Simulation summary

| Formula | System | Method | Shortest Ta-Al contact [angstrom] | Bader charge of the Ta solute [e] | Grain boundary expansion relative to the clean boundary, measured along the boundary normal [angstrom] |
|---|---|---|---|---|---|
| Ta_Sc substitutional defect at the Σ3 (112)/[1-10] symmetric tilt GB in L1₂ Al3Sc | 0.61 solute atoms per nm² | r²SCAN | 2.72 | -1.12 | -0.03 |